Computed values

formula & symmetry & theory & density [g/cm³] & energy above competing phases [meV/atom] & cohesive energy [eV/atom] & states at Fermi level [per eV per atom] \\
\hline
cubic KWO$_{3}$ & Pm$\bar{3}$m & r2SCAN & 7.45 & -8 & 5.80 & 0.20 \\